Computed values

formula & symmetry & system & theory & remark & result \\
\hline
ZrO$_{2}$:Sb (Pca2₁, 12.5% cation-site substitution, 3.12% of O sites vacant for charge balance) & - & no applied stress, one SQS realization with cell contents Zr$_{28}$Sb$_{4}$O$_{62}$ & r2SCAN+rVV10 & - & effective coordination number of antimony 4.6; mean bond length around Sb 2.139 Å; effective coordination number of zirconium 6.4; mean bond length around Zr 2.136 Å; effective coordination number of oxygen 3.2; mean bond length around O 2.136 Å \\
lanthanum- and silicon-doped Pca2_1 Hf$_{0.5}$Zr$_{0.5}$O$_{2}$ with the two dopants on 6.25% and 3.12% of the cation sites respectively and 1.56% of the O sites vacant for charge compensation & - & no applied stress, one SQS realization with cell contents Zr$_{15}$Hf$_{14}$La$_{2}$SiO$_{63}$ & r2SCAN+rVV10 & - & mean atomic charge of La from Bader analysis 2.15 e; mean atomic charge of Hf from Bader analysis 2.73 e; mean atomic charge of Zr from Bader analysis 2.69 e; mean atomic charge of Si from Bader analysis 3.28 e; mean atomic charge of O from Bader analysis -1.37 e \\
gas-phase dissociative electron attachment e⁻ + GaF3(PMe3) → GaF2(PMe3) + F⁻ & - & - & ωB97M-V//ωB97X-D3(BJ) & not checked against measurements & thermochemical threshold E$_{th}$(0 K) 2.27 eV \\
gas-phase electron–MoF$_{4}$Cl collision process yielding the MoF$_{3}$Cl⁺ fragment ion, a neutral F atom and 2 free electrons & - & - & r2SCAN-D4//ωB97X-D3(BJ) & not checked against measurements & thermochemical threshold E$_{th}$(0 K) 13.22 eV \\
orthorhombic CoWP & Pnma, orthorhombic & relaxed using the r2SCAN functional, b the shortest axis and c the longest & r2SCAN + Boltzmann transport with a constant relaxation time & this method missed its lab check on Hall coefficients for a constant mean free path; the mean Hall coefficient's sign depends on the scattering that is assumed; so anisotropic that a polycrystal's value can lie far from the mean & ordinary R$_{H}$ at 295 K (H ∥ a, low-field limit, negative if electron-like) 4.33 ×10⁻¹⁰ m³/C; low-field Hall coefficient R$_{0}$ for H ∥ b at T = 295 K -1.92 ×10⁻¹⁰ m³/C; normal Hall coefficient at 295 K in a weak magnetic field parallel to c (negative for n-type conduction) 2.24 ×10⁻¹⁰ m³/C; low-field ordinary Hall constant at 295 K, averaged over field directions (positive if hole-like) 1.55 ×10⁻¹⁰ m³/C \\
S at the Σ3 symmetric tilt boundary with (111) boundary plane and [1$\bar{1}$0] tilt axis in fcc Rh & - & substitutional at a Rh site 1.8 Å from the GB plane, one solute per 0.75 nm² & r²SCAN & this method missed its lab check & dopant or impurity segregation energy, bulk Rh substitutional site as zero (negative if trapped) -0.04 eV \\
TS2 (Zr–O bond cleavage, ZrO$_{2}$ model cluster ZrF$_{3}$-OZr(OH)$_{3}$, aqueous HF + H$_{3}$O⁺ etchant) & - & 3 further explicit waters, etchant at 1 mol/L, its parts already together, a path on which the metal first binds the new group; at this point: 2 H transfers & ωB97M-V/SMD//B3LYP-D4 & - & WBI of the Zr–O bond to the leaving group 0.32; charge of the central Zr in Knizia's intrinsic atomic orbital scheme 1.92 e; charge of the departing O atom in the intrinsic atomic orbital basis -0.77 e \\
Na and B co-doped wurtzite ZnO (4.17% and 4.17% of cation sites, respectively) & - & no applied stress, one SQS realization with cell contents Zn$_{44}$Na$_{2}$B$_{2}$O$_{48}$ & r2SCAN+rVV10 & - & mean Born effective charge of Zn, ⊥ c 2.07 e; average cc component of the Born effective charge tensor of Zn 2.12 e; mean Born effective charge of Na, ⊥ c 1.01 e; average cc component of the Born effective charge tensor of Na 1.06 e; mean Born effective charge of B, ⊥ c 2.67 e; average cc component of the Born effective charge tensor of B 2.57 e \\
gaseous SiF3 & - & name: silicon trifluoride & ωB97M-V//ωB97X-D3(BJ) & - & proportion of Si 3s character in the extra electron's orbital in the optimised anion structure 45 %; proportion of Si 3p character in the extra electron's orbital in the optimised anion structure 28 %; proportion of F 2p character in the extra electron's orbital in the optimised anion structure 20 %; proportion of the added electron's orbital lying outside the occupied shells of the free atoms at the optimized anion geometry 6 %; root-mean-square radius of the excess electron's orbital at the optimized anion geometry 1.6 Å \\
monoclinic HfO$_{2}$ & P2$_{1}$/c, monoclinic & Hf$_{i}$, charge +1, spin 1/2, about C1 symmetry, nucleus: O with 4 Hf at 2.11 to 2.23 Å, 2.14 Å from the atom with the most spin & r2SCAN on HSE06 geometries & - & C$_{Q}$(¹⁷O) 1.21 MHz; net spin within the atom's Voronoi cell 0.052 electrons \\
AlN & - & H$_{N}$, q = +2, defect density 1×10²⁰ cm⁻³, without phonon-carrier scattering, orientational average & PBEsol (partly with r2SCAN force constants) + T-matrix and Boltzmann transport & the same calculation in r2SCAN missed its lab check on dopants that give free carriers; the defect's scattering is probably a little low & lattice thermal conductivity at 300 K with defect scattering from force-constant changes only 149 W/mK \\
InP & - & N$_{P}$-V$_{In}$ associate, most favourable atomic arrangement for each defect charge & DD-r2SCAN & - & charge-state -3 relaxation volume, Fermi level pinned to the valence band edge -32.2 Å³; relaxation volume for q = -3, E$_{F}$ at the CBM -74.3 Å³; slope of defect formation energy vs. (001) biaxial tensile strain, charge state -3, Fermi level at VBM 130 meV/%; strain derivative of the defect formation energy for uniaxial stress along [110] (tensile strain positive), charge state -3, E$_{F}$ at the VBM, minimum over defect orientations 46 meV/%; max. dE_f/dε over orientations (uniaxial stress ∥ [110], tensile ε > 0, q = -3, E$_{F}$ = E$_{VBM}$) 82 meV/% \\
neutral Tc atom interacting with a neutral Tl atom in vacuum & - & lowest state found, referenced to the free atoms & scalar-relativistic MP2 & not checked against measurements; lacks spin-orbit coupling, which matters here & interatomic potential energy U(r) at r = 1.1 Å 183.5 eV; interatomic potential energy U(r) at r = 1.2 Å 120.6 eV; interatomic potential energy U(r) at r = 1.3 Å 79.75 eV; interatomic potential energy U(r) at r = 1.4 Å 52.81 eV; interatomic potential energy U(r) at r = 1.5 Å 34.99 eV; interatomic potential energy U(r) at r = 1.6 Å 23.17 eV \\
hydroxylated ($\bar{1}$11) surface of monoclinic ZrO$_{2}$, with 4.5 bridging OH groups per nm² & - & reaction C4H12NSi* + H2O → C4H13NOSi + H* at a full inhibitor layer of bis(dimethylamino)dimethylsilane (bound by SiMe2(NMe2)2 + H* → SiC4H12N* + C2H7N; 2.3 per nm²), surface cell area 1.33 nm² & optB88-vdW//r2SCAN+rVV10 & r2SCAN+rVV10 missed its lab check on layers' densities and losses; a higher saddle may lie on the way & activation barrier relative to the adsorbed state 1.40 eV; transition-state energy relative to the separated reactants 0.44 eV \\
the aqueous conversion of [Cu(C4H4NO2)(H2O)4]⁺ (square pyramidal, doublet, ligand bound by 1 amide N) to [Cu(C4H4NO2)(H2O)5]⁺ (octahedral, doublet, ligand bound by 1 amide N) & - & balanced by liquid water; ligand, in any protonation state: succinimidate & ωB97M-V/SMD//B3LYP-D4 with no outer waters & not checked against measurements & standard Gibbs energy difference (products − reactants) at 25 °C 2.8 kJ/mol \\
wurtzite-structure ZnO with 33.3% of its cation sites occupied by Mg & - & (0001) epitaxial film, biaxial strain of -2%, alloy modelled by one Zn$_{32}$Mg$_{16}$O$_{48}$ SQS, spatially uniform P reversal passing through hexagonal BN-like layers & PBEsol & not checked against measurements & switching barrier E$_{b}$ 302.9 meV per formula unit; E$_{reversed}$ − E$_{initial}$ (dopants fixed in place) -0.1 meV per formula unit \\